CH₃OH* → CH₃O* + H* step on an Ru(101̄5) slab with 2.4 Me-amd per nm² already adsorbed, 1.69 nm² cell, Me-amd: N,N'-dimethylacetamidinate by RPBE//rev-vdW-DF2 (remark: the clean surface's cell may differ in width) → energy of the transition state less that on the clean surface, both relative to the gas 0.81 eV
N(ads) layer on the stepped Mo(321) surface, N coverage of 10.8 atoms/nm² by BEEF-vdW on rescaled rev-vdW-DF2 geometries (remark: the same calculation in rev-vdW-DF2 missed its lab check on pure metals) → mean adsorption energy per N atom (N taken from gaseous NH3 minus 3/2 H2, negative if exothermic) -0.55 eV